First-principles data

formula	space group	theory	formation energy [eV/atom]
Cd3In2GaBi3S3	Cm	r2SCAN	-0.4
MgSb2	Immm	r2SCAN	-0.1